At the r²SCAN+rVV10 level, the La3PtSn(103) surface [Pnma, No. 62] shows a work function of 2.66 eV.
According to r2SCAN, the Ni3PdSi4(016) surface [P21/m, No. 11] (treated as non-magnetic) has a work function of 4.69 eV.
At the LDA level, the (100) surface of GaZr6N3 [P21/m] shows a work function of 4.04 eV.
At the PBEsol level, the Zr7N8(120) surface [P-1, No. 2] shows a work function of 2.61 eV.
According to r2SCAN, the (211) surface of W [Pm-3n] has a work function of 4.51 eV. When W (Im-3m) is measured, the work function is 4.5 eV ((211) face, photoelectric).
At the r2SCAN level, the Sc2MnNi3(11-22) surface [P63/mmc, No. 194] shows a work function of 3.70 eV.
According to r2SCAN, the NbPd6Ag(111) surface [P4/mmm, No. 123] has a work function of 4.68 eV.
According to r2SCAN, the La2NiAl6Si4(10-17) surface [R-3m, No. 166] (treated as non-magnetic) has a work function of 3.65 eV.
According to r2SCAN, the (021) surface of ThNi5Si3 [Cmcm] (no spin) has a work function of 3.96 eV.
At the r2SCAN level, the DyMn2Si2(001) surface [I4/mmm, No. 139] shows a work function of 2.91 eV.
According to r2SCAN, the AlB2-type ThSi2(20-21) surface has a work function of 3.90 eV.
According to r²SCAN+rVV10, the (210) surface of Pd2Te [Pnma] has a work function of 4.76 eV.
According to r2SCAN, the Pd5S8(210) surface [F-43m, No. 216] has a work function of 5.13 eV.
At the r2SCAN level, the Ho5ZnIn4(110) surface [P4/mmm, No. 123] shows a work function of 3.63 eV.
At the r²SCAN+rVV10 level, the TlPb2Se3(010) surface [Immm, No. 71] shows a work function of 4.74 eV.
According to r2SCAN, the Mn2Pd7Sn3(101) surface [I4/mmm, No. 139] has a work function of 4.48 eV.